DFT results

According to DFT-PBE, a neutral N vacancy (next to 4 Sn) in GeSn5N8 (F-43m) (28-atom cell, from the pure elements) (remark: doubtful: it includes the strain energy of another functional's geometry) has a defect formation enthalpy ΔHf of 1.1 eV.

At the MACE-MPA-0 (machine-learned potential) level, the v(P)^{0} defect (site 2 of 2) in Li8P2BrCl (P2/m, monoclinic) (24-atom cell, μi = μi(pure element)) shows a defect formation enthalpy ΔHf of 3.1 eV.

According to PET-OMat-S+D3(BJ) (machine-learned potential), the v(Ga)^{0} defect in In2GaP3 (P3m1, trigonal) (24-atom cell, μi = μi(pure element)) has a defect formation enthalpy ΔHf of 4.1 eV.

At the RPBE level, the O(i)^{0} defect in rhombohedral bismuth iron oxide (30-atom cell, μi = μi(pure element)) (remark: doubtful: it includes the strain energy of another functional's geometry) shows a defect formation enthalpy ΔHf of 1.7 eV.

According to DFT-PBE, the v(C)^{0} defect (site 4 of 6) in SnSi2C3 (P3m1, trigonal) (36-atom cell, μi = μi(pure element)) has a defect formation enthalpy ΔHf of 3.9 eV.

At the WC level, the Sn(Si)^{0} defect (site 1 of 5) in SnGe2Si5 (R3m, rhombohedral) (32-atom cell, μi = μi(pure element)) (remark: doubtful: it includes the strain energy of another functional's geometry) shows a defect formation enthalpy ΔHf of 0.3 eV.

At the PBEsol+D3(BJ) level, a neutral Zn vacancy in Zn4SnSiO8 (I-4) (28-atom cell, from the pure elements) (remark: doubtful: it includes the strain energy of another functional's geometry) shows a defect formation enthalpy ΔHf of 6.5 eV.

At the PET-OMAD-S (machine-learned potential) level, a neutral Pt-on-Te antisite in PtTe (R-3m) (28-atom cell, Pt-rich) (remark: doubtful: it includes the strain energy of another functional's geometry) shows a defect formation enthalpy ΔHf of 2.0 eV.

At the DFT-r2SCAN level, a neutral Ba vacancy in Ba2NaOsO6 (Fm-3m) (30-atom cell, from the pure elements) (remark: doubtful: it includes the strain energy of another functional's geometry) shows a defect formation enthalpy ΔHf of 6.8 eV.

According to rSCAN, a neutral Li-on-Mg antisite in Li2Mg (Cmcm) (36-atom cell, Li-rich) (remark: doubtful: it includes the strain energy of another functional's geometry) has a defect formation enthalpy ΔHf of 0.0 eV.

At the DFT-PBEsol level, the v(O)^{0} defect (next to 2 Ge) in GeSiN2O (Cm, monoclinic) (30-atom cell, μi = μi(pure element)) (remark: doubtful: it includes the strain energy of another functional's geometry) shows a defect formation enthalpy ΔHf of 3.1 eV.

At the DFT (LDA) level, a neutral Se vacancy in tetradymite-type Sb2SeTe2 (R-3m) (35-atom cell, from the pure elements) shows a defect formation enthalpy ΔHf of 2.0 eV.

At the r2SCAN+SOC level, a neutral Mo vacancy in MoNiP (P-62m) (27-atom cell, from the pure elements) (remark: doubtful: it includes the strain energy of another functional's geometry) shows a defect formation enthalpy ΔHf of 0.3 eV.

At the MACE-MPA-0 (machine-learned potential) level, a neutral As interstitial in InGaAs2 (P3m1) (36-atom cell, from the pure elements) shows a defect formation enthalpy ΔHf of 1.7 eV.

According to SevenNet-0 (machine-learned potential), a neutral Sn-on-Te antisite (next to 2 Hf and 1 Sn) in HfSnSe2Te2 (Pm) (24-atom cell, from the pure elements) (remark: doubtful: it includes the strain energy of another functional's geometry) has a defect formation enthalpy ΔHf of 0.8 eV.

According to PET-OMat-S+D3(BJ) (machine-learned potential), a neutral As vacancy (site 2 of 6) in GaAlAs2 (P3m1) (36-atom cell, from the pure elements) has a defect formation enthalpy ΔHf of 3.6 eV.

At the AM05 level, the Sb(Cr)^{0} defect in CuAl2-type chromium diantimonide (I4/mcm, tetragonal) (24-atom cell, Cr-rich growth conditions) (remark: doubtful: it includes the strain energy of another functional's geometry) shows a defect formation enthalpy ΔHf of 1.9 eV.

At the DFT-r2SCAN level, the Sn(Ge)^{0} defect (site 2 of 4) in SnGe4 (C2/m, monoclinic) (30-atom cell, Ge-rich growth conditions) shows a defect formation enthalpy ΔHf of -0.1 eV.

At the DFT-PBEsol level, a neutral Ge-on-Co antisite (next to 6 Co, 1 Ge and 6 Si) in Co4GeSi3 (R3) (32-atom cell, from the pure elements) shows a defect formation enthalpy ΔHf of 4.4 eV.

At the PET-OMat-S (machine-learned potential) level, the v(Bi)^{0} defect (site 1 of 2) in a sheet of GeBi2Te4 (28-atom simulation cell, biaxially strained in-plane by +1%, relative to the pure elements) shows a defect formation enthalpy ΔHf of 0.9 eV.

According to DFT-PBE, a neutral Ga-on-As antisite in GaAlAsSb (R3m) (28-atom cell, from the pure elements) (remark: doubtful: it includes the strain energy of another functional's geometry) has a defect formation enthalpy ΔHf of 1.9 eV.

According to PET-OMAD-S (machine-learned potential), the v(Se)^{0} defect (site 4 of 5) in Pt3TeSe5 (Cm, monoclinic) (27-atom cell, μi = μi(pure element)) (remark: doubtful: it includes the strain energy of another functional's geometry) has a defect formation enthalpy ΔHf of 2.3 eV.

At the RPBE level, a neutral Sn-on-Ge antisite (6-fold site) in SnGe2SeTe2 (P3m1) (24-atom cell, from the pure elements) (remark: doubtful: it includes the strain energy of another functional's geometry) shows a defect formation enthalpy ΔHf of -0.1 eV.

According to DFT-PBEsol, the Pt(Ni)^{0} defect (site 2 of 5) in IrPt2Ni5Si8 (Pm, monoclinic) (32-atom cell, μi = μi(pure element)) has a defect formation enthalpy ΔHf of -0.3 eV.

According to PET-MAD-S 1.6 (machine-learned potential), the As(Zn)^{0} defect in RbZn4As3 (P4/mmm, tetragonal) (32-atom cell, μi = μi(pure element)) has a defect formation enthalpy ΔHf of 2.0 eV.

At the DFT-PBEsol level, the v(Sn)^{0} defect in vacancy-ordered double perovskite cesium hexabromostannate(IV) (Fm-3m, cubic) (36-atom cell, μi = μi(pure element)) (remark: doubtful: the run may have ended in a false, metastable or unconverged electronic or spin state) shows a defect formation enthalpy ΔHf of 6.6 eV.

At the SevenNet-l3i5 (machine-learned potential) level, the v(Nb)^{0} defect (site 2 of 3) in TaNbN2 (Pm, monoclinic) (24-atom cell, μi = μi(pure element)) shows a defect formation enthalpy ΔHf of 3.4 eV.

At the DFT-PBEsol level, the Li(Ge)^{0} defect in Li2Ag4SnGe (R-3m, rhombohedral) (32-atom cell, μi = μi(pure element)) (remark: doubtful) shows a defect formation enthalpy ΔHf of -0.1 eV.

According to DFT-PBEsol, the v(O)^{0} defect (site 3 of 3) in Na2Sb4O11 (R-3c, rhombohedral) (34-atom cell, μi = μi(pure element)) has a defect formation enthalpy ΔHf of 3.2 eV.

At the MACE-MPA-0 (machine-learned potential) level, the Sb(Ga)^{0} defect in gallium(III) antimonide (32-atom cell, Sb-rich growth conditions) shows a defect formation enthalpy ΔHf of 0.7 eV.

At the PET-OMat-S (machine-learned potential) level, the v(Al)^{0} defect in 2H-aluminum monophosphide (36-atom cell, Al-rich growth conditions) shows a defect formation enthalpy ΔHf of 5.2 eV.

At the SCAN level, the v(Mg)^{0} defect (site 2 of 2) in Mg2SnSiN4 (I-4, tetragonal) (32-atom cell, μi = μi(pure element)) (remark: doubtful: it includes the strain energy of another functional's geometry) shows a defect formation enthalpy ΔHf of 6.7 eV.